DFT results

According to ωB97M-V//ωB97X-D3(BJ), the gas-phase dissociation Ta(NtBu)(NEt2) → Ta(NEt2) + NtBu (remark: not checked against measurements) has a bond dissociation energy D_0 of 5.82 eV.

According to ωB97M-V//ωB97X-D3(BJ), the gas-phase ion-pair formation e⁻ + InO → In⁺ + O⁻ + e⁻ (remark: not checked against measurements) has a 0 K thermochemical limit for the reaction of 7.65 eV.

According to CCSD(T)//ωB97X-D3(BJ), the gas-phase dissociative electron attachment e⁻ + AsCl2(NHMe) → AsCl(NHMe)⁻ + Cl (remark: not checked against measurements) has a 0 K thermochemical limit for the reaction of 1.88 eV.

At the ωB97M(2) with measured sublimation enthalpies level, the reaction Ru(cod)(CO)3(g) + 19 N2O(g) → Ru(s) + 11 CO2(g) + 6 H2(g) + 19 N2(g) (cod: 1,5-cyclooctadiene) (remark: the same calculation in ωB97M-V missed its lab check) shows an enthalpy change of the reaction at 298 K of -56.63 eV.

According to CCSD(T)//ωB97X-D3(BJ), the gas-phase dissociative ionization e⁻ + Zn(OMe)2 → Zn(OMe)⁺ + OCH3 + 2 e⁻ (remark: not checked against measurements) has a 0 K thermochemical limit for the reaction of 12.05 eV.

According to DFT-r2SCAN, a Zn atom (neighbours O at 2.00, 2.01, 2.07, 2.11 and 2.16 Å; nearest metal In at 2.81 Å) in amorphous In-Ga-Zn oxide (In:Ga:Zn = 4:1:1) (defect-free, quenched sample 3) (remark: not checked against measurements; a learned potential made the glass) has an initial-state chemical shift of the Zn 1s binding energy from its mean in the defect-free film of 0.07 eV.

According to r2SCAN ΔSCF on r2SCAN+rVV10 geometries, an F atom (bonded to B; F-B 1.34 Å) of intact adsorbed BF3 on (101) surface of α-cristobalite SiO2 with a single-silanol density of 4.9 nm⁻² (surface concentration Γ = 0.61 nm⁻²) (remark: its lab check passed, but had no case like this) has a F 1s core-level binding energy (CLBE, from the surface's pre-adsorption vacuum level, aligned to one measured peak) of 692.20 eV.

According to DD-RSH-CAM, interstitial aluminum (Al(i)) in 2H-tungsten diselenide (remark: a lower state may be missing; a further charge may be stable; this method missed its lab check) has a minimum stable charge q_min of 0.00 e.